r2SCAN on HSE06 geometries run on monoclinic Ga₂O₃, Si_Ga-Zn_Ga pair, charge +1, spin 1/2, on the Ga site with 4 O at a mean 1.84 Å and the Ga site with 4 O at a mean 1.84 Å, about C1 symmetry, nucleus: Ga with 4 O at 1.82 to 1.87 Å, 3.25 Å from the atom with the most spin (remark: the sign means little, as η is near 1) finished: ⁶⁹Ga quadrupole coupling constant = 19.0 MHz
r2SCAN+rVV10 run on OH-covered a-SiO₂ with 4.1 OH sites per nm², reaction O-H* + O-Nb(OEt)4* → (O)2Nb(OEt)3* + EtOH (later ligand exchange; following O-H* + Nb(OEt)5 → O-Nb(OEt)4* + EtOH; the grafted Nb is bonded to one O and one OH of the surface), 1.45 nm² surface cell (remark: one patch of a glass that a learned potential made) finished: calculated thin-slab E_g including surface states prior to reaction = 4.33 eV, calculated thin-slab band gap including surface states at the transition state = 4.19 eV, calculated post-reaction bandgap of the thin slab with surface states included and any volatile product desorbed = 4.51 eV
r²SCAN run on Ru [P6₃/mmc], Arᵢ diffusion, at the highest-energy saddle point for 3D diffusion, Ar coordinated by 5 Ru (remark: rough, from a coarse k-mesh) finished: relaxation volume = 24.6 Å3
RPBE at r2SCAN's lattice run on BN [F-43m], C_B-Hᵢ pair, charge -2, C1 but nearly Cs symmetry, local vibrational mode: the 2nd highest of 3, a bend or wag of H across its bond to C finished: vibrational frequency in the harmonic approximation = 1589 cm⁻¹
r2SCAN with a full core hole run on amorphous gallium-zinc oxide (1:2 Ga:Zn), O atom (neighbours Ga at 1.80 Å (which has 4 O), Ga at 1.83 Å (4 O), Zn at 1.96 Å (4 O)), pristine, quenched model 7, 1 eV broadening, energies calibrated against the measured ZnO peak (remark: not checked against measurements; a learned potential made the glass) finished: oxygen K-edge photoabsorption cross section at peak 1 of 2 = 1.17 Mb, O K-edge absorption cross section at the 2nd of 2 peaks = 0.45 Mb
r²SCAN run on amorphous mixed oxide of indium, gallium and zinc in the atomic proportions 1:4:1, Ga atom (bonded to 5 O; 3.68 Å from the defect) at interstitial H (charge -1; as H on metal; nearest metals Zn at 1.6 Å, Ga at 1.8 Å, Ga at 2.4 Å, Ga at 2.8 Å and Ga at 2.9 Å) (remark: not checked against measurements; a learned potential made the glass; usually not the lowest form at this charge; includes a lasting rearrangement of the glass; without the cell's charged background, about 0.2 eV higher per unit of positive charge; with the core hole its sign may differ) finished: initial-state contribution to the Ga 1s binding energy shift from the average over Ga atoms in the defect-free film = -0.10 eV, initial-state Ga 1s core-level binding energy shift relative to the same atom in the defect-free structure = 0.39 eV
LAK with a full core hole on r2SCAN geometries run on amorphous gallium-zinc oxide (2:1 Ga:Zn), O atom (neighbours Ga at 1.83 Å (which has 4 O), Ga at 1.88 Å (4 O), Zn at 2.06 Å (4 O); 2.06 Å from the defect) at an O vacancy (charge +2; the missing O was bonded to 3 Ga; nearest metals Ga at 2.1 Å, Ga at 2.1 Å, Ga at 2.6 Å, Ga at 2.8 Å and Zn at 2.9 Å) (remark: such values missed their lab check; a learned potential made the glass) finished: O K-edge absorption onset shift relative to the same atom without the defect = -0.28 eV, shift in the center of gravity of the O K-edge absorption relative to the same atom without the defect = -0.41 eV
r²SCAN run on amorphous indium-zinc oxide (1:3 In:Zn), Zn atom (with a share of the trapped electrons; neighbours O at 1.96, 2.06 and 2.08 Å; nearest metal Zn at 2.62 Å; 1.84 Å from the defect) at an O vacancy holding one H (charge -1; as H on metal; the missing O was bonded to 1 In and 3 Zn; nearest metals In at 1.5 Å, Zn at 1.8 Å, Zn at 1.9 Å, Zn at 2.2 Å and In at 3.3 Å) (remark: a learned potential made the glass; it may ionize in a larger cell; metals trap two of the electrons, and in HSE06 such forms are almost never as stable as charge +1) finished: change in s-orbital occupation in the atomic sphere relative to the same atom in the defect-free structure = 0.07
rev-vdW-DF2 run on clean Ag(111), ordered monolayer of the carboxylic acid C3H6O2 (R-COOH → RCOO* + ½ H2, R = ethyl), packing density 5.56 molecules/nm², 2 per supercell (remark: this kind of calculation missed its lab check) finished: z_max(molecules) − z_max(uncoated surface), excluding H atoms = 4.4 Å
r2SCAN+rVV10 run on shorted MIM capacitor with a wurtzite Al₀.₆₇Sc₀.₃₃N(0001) dielectric and Pt(111) electrodes, 8 cation planes thick, ordered alloy with zigzag chains of the rarer cation, fcc Pt strained to fit the film, abrupt single-domain model, with Al in place of the metal of the electrode's first plane at its top interface, polarized away from the top interface, planes counted from the interface that the polarization points away from (remark: not checked against measurements; an electrode reconstructed) finished: average atoms-in-molecules (AIM) charge per cation in cation layer 1 = 2.23 e, average atoms-in-molecules (AIM) charge per cation in cation layer 2 = 2.23 e, average atoms-in-molecules (AIM) charge per cation in cation layer 3 = 2.23 e, average atoms-in-molecules (AIM) charge per cation in cation layer 4 = 2.22 e, average atoms-in-molecules (AIM) charge per cation in cation layer 5 = 2.23 e, average atoms-in-molecules (AIM) charge per cation in cation layer 6 = 2.23 e
rev-vdW-DF2 run on Co(CO)₄ on Co/Si-terminated CoSi(100) with 5.1 preadsorbed CH₃ per nm², 1.17 nm² surface supercell (remark: a pose with a barely broken bond is lower; an adsorbed state may be short-lived; it may split as it lands) finished: shortest adsorbate-to-substrate Co–Si bond distance = 2.37 Å, minimum Co-Co bond length between adsorbate and surface = 2.60 Å, shortest adsorbate-to-substrate C–Co bond distance = 1.81 Å, r_max(Co–C), adsorbate-internal bonds = 2.06 Å, r_max(C–O), adsorbate-internal bonds = 1.18 Å
HSE run on baddeleyite-type HfO₂, In_Hf-Y_Hf pair, charge -1, spin 1/2, about C1 symmetry, nucleus: O with 3 Hf at 2.06 to 2.13 Å, 2.54 Å from the atom with the most spin (remark: this charge is never the stable one) finished: principal component of A(¹⁷O) with the smallest absolute value = -2.03 MHz, intermediate-magnitude principal value of the ¹⁷O hyperfine tensor = -2.14 MHz, ¹⁷O principal hyperfine coupling constant (largest in magnitude) = -37.9 MHz, core contribution to the ¹⁷O Fermi contact term = 9.92 MHz